Computed values

Task: estimate the HSE06 result for WSe$_3$Br$_6$ (#2).
Answer: calculated energy band gap 0.44 eV